Calculated properties

Calculations on a sheet of Sn₂GeBi₃Sb₃Se₁₂ with revPBE (remark: doubtful: it includes the strain energy of another functional's geometry) yield a mixing energy relative to isostructural GeBiSbSe₄ and SnBiSbSe₄ sheets of -1.085 meV per atom.